Simulation summary

C (space group Fd-3m), perfect 60° dislocation, Burgers vector 1/2⟨110⟩, line along ⟨110⟩, glide plane (111), core structure: glide set, with a 5/7 ring and its core atoms paired along the line, dipole array with cores 12 Å apart / r²SCAN (remark: not checked against measurements) / minimum C-C bond length in the core 1.45 angstrom / max. C-C bond length (dislocation core) 1.84 angstrom
W(NtBu)2(NMe2)2 adsorbed on Si(111), with one CH3 on each top Si atom, coverage 0.65 per nm², intact / RPBE-D3//r2SCAN+rVV10 (remark: not checked against measurements) / E_ad (negative values indicate attraction to the surface) -0.63 eV
GaN (gallium mononitride), hafnium incorporated on the gallium sublattice / HSE06 + a hydrogenic model with r2SCAN's band mass (remark: spin-orbit coupling matters here, and is left out; less sure for a partly filled d or f shell; the host's gap may be too narrow; this method missed its lab check) / (+1/0) donor level above the valence band 3.19 eV / (+1/0) donor level below the conduction band 0.03 eV
subsurface interstitial O under the Ni/Si-terminated NiSi(111) surface, axes b < a < c, the most weakly bound atom of an adsorbed layer of 5.2 O atoms/nm² (4 per cell), with the others left on the surface, most stable site up to 2.15 Å deep / rev-vdW-DF2 (remark: the layer reconstructs the surface, and other reconstructions may be lower) / largest O-induced displacement of a host atom (all O atoms in the cell combined) 1.41 angstrom / elastic energy stored in the cell's host lattice by all its oxygen atoms 2.38 eV